Calculated properties

| Formula | System | Theory | Remark | Result |
|---|---|---|---|---|
| amorphous organosilicate dielectric (SiCOH) with a CH₂ bridge fraction of 0.25 (model composition Si₃₂C₁₆O₄₈H₃₂) | reaction Si-O + CH3OH → Si-OCH3 + H-O of one molecule with one Si-O bond, site selected for a low-energy activated complex, Si–O distance 1.64 Å, first shell of 3 O and 1 C for the attacked Si and 2 Si for the leaving O, Si–O–Si = 131° | r²SCAN on r²SCAN+rVV10 geometries | the same calculation in r2SCAN+rVV10 missed its lab check on reaction energies; the glass is a bond-switching model | net reaction energy E_rxn (reference: molecule in vacuum and empty glass matrix, negative values favorable) 0.61 eV |
| the reaction Pt(CH3)2(CO)2* → Pt(CH3)2(CO)* + CO* on Pt(111) | - | rev-vdW-DF2 | this method puts whole depositions too far uphill | ΔE of reaction with adsorbates at infinite separation -0.30 eV |
| fluorine-assisted abstraction BH₃* + F* → BH₂* + HF* on Mo(321) precovered with 10.8 F per nm² | surface cell area 1.11 nm² | optB88-vdW//rev-vdW-DF2 | not checked against measurements; the layer rearranges into a higher form than its reference, and a lower one may exist | ΔE of reaction with adsorbates at infinite separation 0.78 eV |
| formation of NH₂NH* and H* from N₂H₄* on the Rh(111) slab with EtCp preadsorbed at a surface density of 1.9 nm⁻² | surface cell area 1.57 nm² | rev-vdW-DF2 | not checked against measurements | ΔE of reaction with adsorbates at infinite separation -0.30 eV |